Within GW (G0W0@PBE), trigonal Al3As2Sb (space group P3m1) is found to have a calculated E_g (direct) of 1.398 eV.

Within PBE+D3(BJ), rhombohedral AgBiClSb (space group R3m) (at 1 gigapascals) is found to have an effective mass of electrons of 0.25 m0.

trigonal Ge5Si (space group P3m1) (-1% (0001) biaxial strain) was studied in GFN1-xTB (tight binding), where its frequency of the lowest Γ-point optical mode (negative values denote imaginary frequencies) equals 47.55 cm-1.

Within PBE+D3(BJ), V2SSe3 (space group P3m1) is found to have an average DOS within approximately ±0.2 eV of the Fermi level of 0.509 states/eV per atom, a spin polarization ratio near the Fermi energy of -37.14 % and a maximum spin magnetic moment on a single atom of 0.775 μB.

HfTiNbN3 (space group P-3m1) (P-3m1 order with 33% unlike pairs) was studied in PET-OMat-S (machine-learned potential), where its formation enthalpy equals -1.51 eV/atom.

Ga4TeSe3 (space group P3m1) (+0.75% uniaxial strain along [1-100]) was studied in PBE+D3(BJ), where its mean transverse normal strain equals -0.184 %.

tetragonal Ag2O4Zn (space group I4_1/amd) was studied in DFT-PBEsol (remark: without LO-TO splitting), where its highest phonon wavenumber at q = 0 (without LO–TO splitting) equals 640 cm-1.

Within DFT-PBEsol, CaCu5-type LaNi5 (space group P6/mmm) (+1.5% biaxial strain in the (11-20) plane) is found to have an out-of-plane strain normal to (11-20) of -1.423 %.

rhombohedral B2S6ScY (space group R-3) was studied in DFT-PBEsol, where its calculated bandgap energy equals 1.62 eV.

Within PET-OMat-S (machine-learned potential), tetragonal Hf2IPSn2 (space group P4mm) is found to have a G_Hill of 33.65 GPa, a VRH Young's modulus of 89.43 GPa, an elastic modulus C11 of 121.6 GPa, an elastic modulus C12 of 80.11 GPa, an elastic modulus C13 of 51.54 GPa and an elastic modulus C33 of 177.1 GPa.

rhombohedral Fe3Na2O6Pd (space group R-3m) was studied in DFT-r2SCAN, where its maximum spin magnetic moment on a single atom equals 3.670 μB.

Within GW (G0W0@PBE), GaAlN2 (space group P3m1) is found to have a calculated bandgap energy of 4.04 eV.

trigonal ordered Cd0.5Zn0.5Te (space group P3m1) (-0.75% (0001) biaxial strain) was studied in bond-order (force field) (remark: without LO-TO splitting), where its highest phonon wavenumber at q = 0 (without LO–TO splitting) equals 227 cm-1.

Within DFT-PBEsol, delta′-niobium mononitride is found to have an average DOS within approximately ±0.2 eV of the Fermi level of 0.200 states/eV per atom, a mean carrier speed at the Fermi energy of 4.737 10⁵ m/s and a total energy per atom referenced to the wurtzite (B4) structure of -437.6 meV per atom.

hexagonal diamond tin was studied in DFT-PBEsol, where its G_Hill equals 22.71 GPa, its VRH Young's modulus equals 57.76 GPa, its elastic modulus C11 equals 75.45 GPa, its elastic modulus C12 equals 29.44 GPa, its elastic modulus C13 equals 20.33 GPa and its elastic modulus C33 equals 88.32 GPa. In experiments on Sn (tetragonal (white tin), I41/amd), the Young's modulus is 53 GPa. In experiments on Sn (β-Sn (white), I41/amd), the shear modulus is 19.9 GPa.

Within GLLB-SC, WMo3S6Se2 (space group Pm) is found to have a harmonic average of the effective mass of holes over crystal directions of 0.803 m0.

tetragonal NbO6SnSr2 (space group P4/mmm) was studied in BLYP, where its formation enthalpy equals -2.70 eV/atom.

Within GW (G0W0@PBE), tetragonal BTO (space group P4mm) (constrained to the PbTiO3 lattice) is found to have a calculated bandgap energy of 3.58 eV. When unstrained BaTiO3 (tetragonal, P4mm) is measured, the band gap is 3.3 eV.

Within BLYP, orthorhombic ordered Hf0.5Zr0.5MoO4 (space group C222) is found to have a magnetic moment of 0.29 μ_B/atom.

monoclinic C3HfN3Ti5 (space group Pm) (strained +4.5% in shear between [001] and [010]) was studied in DFT-r2SCAN, where its calculated bandgap energy equals 0.00 eV.

Within DFT (LDA), tetragonal CdHf (space group P4/nmm) (constrained to the TiCd lattice) is found to have a calculated bandgap energy of 0.00 eV.

Within DFT-PBE, orthorhombic zinc silicon nitride is found to have a calculated bandgap energy of 3.20 eV.

trigonal ordered Sn0.2Si0.8C (space group P3m1) was studied in DFT-PBEsol, where its harmonic average of the effective mass of holes over crystal directions equals 0.598 m0.

monoclinic ordered TiSi0.5Ge0.5 (space group C2/m) was studied in DFT-PBE, where its calculated bandgap energy equals 0.00 eV.

Within PBE+U, orthorhombic K3Ni2O6Y (space group Pnnm) is found to have a maximum spin magnetic moment on a single atom of 1.940 μB.

Within DFT-PBE, rhombohedral NbW4 (space group R-3m) is found to have a formation enthalpy of -0.06 eV/atom.

rhombohedral NNbSiV (space group R3m) (at 1.5 gigapascals) was studied in PET-OMat-S (machine-learned potential), where its volume equals 12.7 Å^3/atom.

Within MACE-MPA-0+D3(BJ) (machine-learned potential), Al4Sb3As (space group P-43m) is found to have a formation enthalpy of -0.15 eV/atom.

Within rev-vdW-DF2, rhombohedral Pb4Se4SnTe (space group R3m) (-1.5% (0001) biaxial strain) is found to have an E_strained − E_unstrained of 2.987 meV per atom and an average in-plane normal stress (+ tensile, − compressive) of -1.061 GPa.

Within MACE-MPA-0 (machine-learned potential), trigonal N6NbW3Zr2 (space group P3m1) is found to have a G_Hill of 47.15 GPa, a VRH Young's modulus of 132.9 GPa, an elastic modulus C11 of 355.4 GPa, an elastic modulus C12 of 289.7 GPa, an elastic modulus C13 of 183.8 GPa and an elastic modulus C33 of 259.9 GPa.

tetragonal FeSiV4 (space group P4/mcc) was studied in DFT-PBE, where its magnetic moment equals 0.00 μ_B/atom.

Within DFT-PBE, Zr3GeO8 (space group I-42m) (-0.8% biaxial strain in the (001) plane) is found to have an out-of-plane strain normal to (001) of 0.605 %.